Computed values

The etch step (*O)2Si(CH3)2 + HF(g) + NH3(g) → (*O)2SiF(CH3) + CH4(g) + NH3(g) (HF replacing CH3, with NH3 as the proton's relay) on a-SiO2 with 4.1 Si-CH3 groups/nm² (cleavage of the 1.84 Å bond of the Si initially coordinated by O at 1.64 and 1.65 Å and C at 1.84 and 1.85 Å, cell area 1.45 nm²) was studied in HSE06-D3(BJ)//r2SCAN+rVV10 (remark: not checked against measurements; a better way to the gas may need less; may include the release of crowding strain; one patch of a glass that a learned potential made; one site of one small amorphous model), where its desorption energy of both gaseous products equals 0.42 eV.
The reaction Hf(NEtMe)4 → C12H31HfN4* + H* (by C-H scission; Hf(NEtMe)4 = tetrakis(ethylmethylamido)hafnium) at a full inhibitor layer of butanethiol (bound by BuSH → C4H9* + S* + ½ H2; 2.7 per nm²), less one molecule per cell, on clean tungsten (110) surface (1.48 nm² periodic slab, gas held at 10 Pa) was studied in transition-state theory on r2SCAN+rVV10 (remark: not checked against measurements; a product has no bond to the surface, and might desorb; assumes that the H is carried off; with estimated vibrations), where its log10 of the net rate per site in s⁻¹, ignoring competing reactions (150 °C) equals 3.3, its log10 of the net rate per site in s⁻¹, ignoring competing reactions (250 °C) equals 1.3 and its log10 of the net rate per site in s⁻¹, ignoring competing reactions (350 °C) equals 0.0.
Within LC-ωPBE-D3(BJ)/SMD//B3LYP-D4, the aqueous-phase reaction in which HO2⁻ oxidizes the Ge-Ge bond of the germanium model cluster Ge(GeH3)2F-GeH3 (microsolvated by 3 additional H2O, c(etchant) = 1 mol/L, oxidation in multiple steps) (remark: this method missed its lab check) is found to have a Gibbs energy of the reactant complex relative to the separated reactants (25 °C) of 16.7 kJ/mol, a Gibbs energy of the intermediate relative to the separated reactants (adduct, 25 °C) of -4.5 kJ/mol, a Gibbs energy of the second transition state relative to the separated reactants (Ge-O forms, Ge-Ge breaks and O-O breaks, 25 °C) of 103.7 kJ/mol and a Gibbs energy of the product complex relative to the separated reactants (25 °C) of -368.4 kJ/mol.
Within DFT (PBEsol), TiO2 (structure type: anatase) (single-domain (101) film, 0% epitaxial strain, I41/amd phase, parent anatase axes, T = 0 K, fixed strain) (remark: the same calculation in r2SCAN+rVV10 missed its lab check) is found to have a permittivity between fields of ±1 MV/cm (normal to the film) of 58.3, a polarization induced by 1 MV/cm (normal to the film) of 5.07 μC/cm² and an energy density stored at 1 MV/cm (normal to the film) of 2.54 J/cm³.
An ordered monolayer of the thiol C10H5F17S (R-SH → RS* + H*, R = 1H,1H,2H,2H-perfluorodecyl, H* on a surface anion) on pristine (111) face of Cu2O (3.23 molecules/nm², 1 per cell) was studied in rev-vdW-DF2 (remark: a non-stoichiometric surface may be more stable; includes a rearrangement of the surface), where its number of gauche bonds in the tails equals 0 per cell, its mean number of bonds to the surface equals 2 per molecule and its mean bond length from the molecule's S to the surface's Cu equals 2.19 Å.
Within r2SCAN-D4/SMD//B3LYP-D4 with no outer waters, the aqueous conversion of [Zr(H2O)8]⁴⁺ (square antiprismatic, singlet) to [Zr(H2O)9]⁴⁺ (tricapped trigonal prismatic, singlet) (equation balanced using liquid H2O) (remark: not checked against measurements) is found to have a standard Gibbs energy change at 25 °C of 24.5 kJ/mol.
Within r2SCAN + T-matrix and Boltzmann transport, Ta on a lattice site (Ta_Ge) in diamond-cubic Ge (Fd-3m) (q = -1, S = 2/2, without phonon–carrier scattering, n_def = 1×10²⁰ cm⁻³) (remark: this method missed its lab check on dopants that give free carriers; leaves out scattering by the defect's spin or reorientation) is found to have a lattice thermal conductivity at 300 K (with only the defect's mass change) of 41.6 W/(m K) and a lattice thermal conductivity at 300 K (with only the defect's force-constant change) of 38.8 W/(m K).
Within harmonic transition-state theory on r2SCAN+rVV10//rev-vdW-DF2, the dissociation step cyclo[CH2CH2CHCHCH]_ads → CpH_ads + H_ads on the Al3Ta(110) slab terminated by Al (remark: the same calculation in rev-vdW-DF2 missed its lab check on barriers) is found to have a log10 of the forward rate constant in s⁻¹ (200 °C) of 1.0, a log10 of the forward rate constant in s⁻¹ (300 °C) of 3.1, a log10 of the forward rate constant in s⁻¹ (400 °C) of 4.7 and a log10 of the backward rate constant in s⁻¹ (300 °C, per site at unit coverages) of 10.0.
Within rev-vdW-DF2, CH2CHCH(CH2)O* → CH2CH(O)CHCH* + H* on Mo(110) (remark: this method missed its lab check) is found to have an activation barrier from the adsorbed reactant of 0.41 eV.
the gas-phase reaction Co(iPr-amd)2 + H2 → CoH(iPr-amd) + HiPr-amd (iPr-amd: N,N'-diisopropylacetamidinato) was studied in transition-state theory on PBE0-D3(BJ) (remark: not checked against measurements; the saddle lies below the separated products; oxidative addition wasn't searched), where its log10 of the rate per molecule in s⁻¹ under 100 Pa of the co-reactant (200 °C) equals -3.1, its log10 of the rate per molecule in s⁻¹ under 100 Pa of the co-reactant (300 °C) equals -2.0 and its log10 of the rate per molecule in s⁻¹ under 100 Pa of the co-reactant (400 °C) equals -1.2.
an adlayer of atomic O on Ni(111) (0.85 nm² cell) was studied in optB88-vdW//rev-vdW-DF2 (remark: not checked against measurements; a forced packing, past saturation), where its mean formation energy per adsorbate (18.9 per nm², against O2(g)) equals -1.01 eV.
Within r2SCAN-D4//ωB97X-D3(BJ), dissociative electron attachment to gas-phase AsCl2 yielding Cl⁻ and AsCl (remark: not checked against measurements) is found to have a thermochemical threshold energy at 0 K of -0.33 eV.
Within rev-vdW-DF2, a 5-atom Mo cluster on Si(111), with one CH3 on each top Si atom (lowest form found, unreacted with the surface) (remark: the same calculation in r2SCAN+rVV10 missed its lab check; an atom lies within the surface; may include a change of the surface itself; includes the cost of raising sunken adatoms to the surface; rests on an intact structure that is metastable against reacting with the surface) is found to have an energy to detach one atom as an isolated adatom of 2.27 eV.
Within r2SCAN + SOC, Ga4NiLu (Cmcm) (DFT-r2SCAN optimised structure, a0 < c0 < b0) is found to have a ballistic conductance per area (across the (001) plane) of 0.497 ×10¹⁵ S/m², a ballistic conductance per area (across the (100) plane) of 0.567 ×10¹⁵ S/m², a ballistic conductance per area (across the (010) plane) of 0.353 ×10¹⁵ S/m², a ballistic conductance per area (across the (110) plane) of 0.555 ×10¹⁵ S/m², a ballistic conductance per area (across the (101) plane) of 0.546 ×10¹⁵ S/m² and a ballistic conductance per area (across the (011) plane) of 0.473 ×10¹⁵ S/m².
Pca2₁ HfO2 with Ce on 12.5% of cation sites, the dopants filling neighbouring cation planes one after another along b (Hf28Ce4O64 cell at zero stress, coherent polarization reversal via the tetragonal structure) was studied in DFT (r2SCAN) (remark: the same calculation in r2SCAN+rVV10 missed its lab check; real films switch at far lower fields), where its intrinsic coercive field from the path's steepest slope (forward) equals 14.3 MV/cm and its intrinsic coercive field from the path's steepest slope (backward) equals 14.2 MV/cm.
An oxygen divacancy (V_O–V_O) in cubic Y2O3 (Ia-3) (charge +1, spin 1/2, about C2 symmetry, nucleus: Y with 5 O at 2.18 to 2.30 Å, 3.62 Å from the atom with the most spin, mean of 2 alike) was studied in hybrid DFT (HSE06), where its net spin on the atom (in its Voronoi cell) equals 0.132 electrons, its net s spin on the atom (in its PAW sphere) equals 0.005 electrons, its net p spin on the atom (in its PAW sphere) equals 0.031 electrons, its net d spin on the atom (in its PAW sphere) equals 0.039 electrons and its net f spin on the atom (in its PAW sphere) equals 0.003 electrons.
The Mg-O pair (Mg_Si–O_i) in 4H-SiC (polytype 4H, defect charge -2, local symmetry C1) was studied in PBEsol at r2SCAN's lattice, where its bond length O-C (at the defect) equals 1.406 Å.
An O atom (bonded to 2 In and 1 Zn at 1.90 to 2.07 Å) in InGaZnO4 (amorphous, low density, 5.53 g/cm³) (quenched structure 8, no defects) was studied in r2SCAN with semicore states (remark: such values missed their lab check; a learned potential made the glass), where its quadrupole coupling C_Q of ¹⁷O equals 5.22 MHz.
Within rev-vdW-DF2 with spin-orbit coupling, a bilayer of α-In2Se3-type Ga2Se3 (fourfold side down) on α-In2Se3-type Ga2Se3 (fourfold side up) in AcBbA CbBaC stacking (stacking order: bottom → top, anions: uppercase) (remark: not checked against measurements) is found to have a valence band maximum relative to the vacuum above (at 0.29 of the way from Γ to M) of -6.158 eV, a share of the valence band maximum on layer 1 from the bottom of 50 %, a share of the valence band maximum on layer 2 from the bottom of 50 %, a conduction band minimum relative to the vacuum above (at Γ) of -5.477 eV, a share of the conduction band minimum on layer 1 from the bottom of 50 % and a share of the conduction band minimum on layer 2 from the bottom of 50 %.
Within r2SCAN+rVV10, the reaction O-H* + Ru(EtCp)2 → O-Ru(EtCp)* + EtCpH (Ru(EtCp)2 = bis(ethylcyclopentadienyl)ruthenium) on hydroxylated (-111) surface of monoclinic ZrO2, with 4.5 bridging OH groups per nm² (1.33 nm² supercell) (remark: this method missed its lab check on barriers) is found to have an activation barrier (from the adsorbed state) of 1.88 eV and a transition-state energy (relative to the separated reactants) of 0.79 eV.
Within DFT (r2SCAN), a single O atom inserted into amorphous Al60Ti40 (in one cell, at the highest saddle of the easiest endless path, with nearby atoms Al 1.89, Ti 2.00, Ti 2.00, Al 2.04 Å away) (remark: a learned potential made the glass) is found to have an imaginary vibrational frequency of O in the fixed host (lowest of three modes) of 56 cm⁻¹, a vibrational frequency of O in the fixed host (middle of three modes) of 375 cm⁻¹ and a vibrational frequency of O in the fixed host (highest of three modes) of 513 cm⁻¹.
aqueous [SnF(OH)2]⁻ (trigonal pyramidal, singlet) was studied in B3LYP-D4/C-PCM with no outer waters, where its highest harmonic wavenumber equals 3794 cm-1.
zinc blende GaN with Mg on 16.7% of the cation sites and Nb on 8.33% of the cation sites (stress-free, one quasi-random Ga36Mg8Nb4N48 cell) was studied in r2SCAN+rVV10, where its effective coordination number of N equals 3.9 and its mean bond length of N equals 1.963 Å.
Within ωB97M-V/SMD//B3LYP-D4, the second transition state in the aqueous cleavage of the Si-N bond of Si(OH)3-NHSi(OH)3 (a cluster model of silicon nitride) by HF2⁻ (3 further explicit waters, etchant at 1 mol/L, associative path; at this point: Si-N breaks) is found to have a Si-N Wiberg bond order (bond to the leaving group) of 0.22, an intrinsic atomic orbital charge on the central Si of 1.93 e and an intrinsic atomic orbital charge on the leaving N of -1.01 e.
Zn(C2H5)Cl* → Zn(C2H5)* + Cl* on Rh(111) was studied in harmonic transition-state theory on optB88-vdW//rev-vdW-DF2 (remark: the same calculation in rev-vdW-DF2 missed its lab check on barriers; no saddle, as the path falls straight to the products; a reactant or product has no intact minimum), where its log10 of the backward rate constant in s⁻¹ (300 °C, per site at unit coverages) equals 10.0.
A surface N atom (bonded to 2 H and Si, and to B of the adsorbate; donating 2 H bonds to N; 0.1 Å below the adsorbate-free surface's top heavy atom) beside intact adsorbed BCl3 on (0001) face of beta-Si3N4 bearing 6.0 NH2 and 6.0 NH species per square nanometre (adsorbed at a surface density of 0.67 × 10¹⁴ per cm²) was studied in r2SCAN on r2SCAN+rVV10 geometries, where its Bader charge of N (ground state) equals -1.76 e and its Bader charge of N (with the core hole, counting its charge) equals -1.54 e.
Co at the Al position (Co_Al) in alpha-Al2O3 (R-3c) (direction-averaged, at a neutral defect density of 1e20 cm^-3) was studied in PBEsol (partly with r2SCAN force constants) + T-matrix and Boltzmann transport (remark: the same calculation in r2SCAN missed its lab check), where its reduction of the lattice thermal conductivity at 300 K equals 7.0 % and its added thermal resistivity at 300 K equals 2.1 m K/kW.
An In atom (bonded to 5 O at 2.10 to 2.30 Å) in a-InGaZnO (In:Ga:Zn = 4:2:3) (quenched structure 6, no defects) was studied in r2SCAN with semicore states (remark: such values missed their lab check, which had only other elements; a learned potential made the glass), where its quadrupole coupling C_Q of ¹¹⁵In equals 243 MHz.
a free-standing (100) slab of polar orthorhombic (Pca21) HfO2 with 4 cation layers (polar axis [001], F-substituted surfaces, 2 O per 25 Å² on each face exchanged for 2 F apiece) was studied in r2SCAN+rVV10 (remark: the same calculation in HSE06 missed its lab check; the k-mesh can miss a band edge), where its ionisation energy (from the bulk band edge, mean of both faces) equals 9.48 eV.
The etch step (*Ge)2GeF2 + F2(g) → (*Ge)GeF3 + *GeF (F2 breaking the Ge-Ge back bond; once the site has reacted with 1 F2) on Si0.5Ge0.5(100)-(2×1), with one F on each dimer atom (1.22 nm² cell) was studied in r2SCAN+rVV10 (remark: not checked against measurements; one random arrangement of the alloy), where its adsorption energy before reaction (negative if bound) equals -0.20 eV, its reaction energy (from the separated reactants to the product) equals -6.10 eV and its reaction energy (from the separated reactants to the product, at the best site found) equals -6.23 eV.
The etch step *RuCl2 + *Cl → RuCl3(g) (the Ru is an adatom, and takes Cl from the terrace) on Ru(0001) whose terrace holds 1.0 Cl atoms per nm² (1.01 nm² surface cell) was studied in rev-vdW-DF2//r2SCAN+rVV10 (remark: not checked against measurements; the open-shell product is less sure), where its reaction energy (to the separated products) equals 6.10 eV and its desorption energy of the gaseous product (from its lowest adsorbed form found) equals 5.08 eV.
Sn_3 cluster on 1L-MoS2 (most favorable adsorption geometry found, cluster unreacted with the surface) was studied in DFT (PBEsol) (remark: the same calculation in r2SCAN+rVV10 missed its lab check; the program warned about an electronic state), where its binding energy per atom against free atoms (positive if bound) equals 2.47 eV.